CoTeI, neutral iodine vacancy (V$_{I}$) in a sheet, supercell size: 36 atoms
functional: PBEsol
E$_{vac}$ − E$_{F}$: 4.91 eV

WV$_{2}$O$_{6}$(001) surface (space group P4$_{2}$/mnm), 8.6 Å slab
functional: PBEsol
E$_{vac}$ − E$_{F}$: 3.73 eV